Formula, Symmetry, System, Theory, Remark, Result, measured
Cd2SSe, P3m1, +0.8% biaxial strain in the (10-10) plane, LDA, doubtful: the gap is so narrow that the bands may be inverted, hole effective mass (harmonic mean over directions) 0.164 mₑ, -
silicon carbide, "P-6m2, hexagonal", +1.2% biaxial strain parallel to (0001), LDA, -, "hole effective mass (harmonic mean over directions) 0.670 mₑ; energy relative to the unstrained structure 8.543 meV/atom; average in-plane normal stress (+ tensile, − compressive) 8.323 GPa", "unstrained SiC (alpha, wurtzite, P63mc): hole mass 1 m_e (300 K)"
Ge2ZrTiO6, Fm-3m, -, PBEsol, doubtful, hole effective mass (harmonic mean over directions) 1.553 mₑ, -
In2Ga3ScN6, P3m1, on the lattice of In2Ga3AlN6, RPBE, -, hole effective mass (harmonic mean over directions) 0.593 mₑ, -